SbAsN2, ultrathin sheet
functional: PET-OMat-S (machine-learned potential)
ΔE_mix vs. isostructural 2D AsN and 2D SbN: -2.263 meV/atom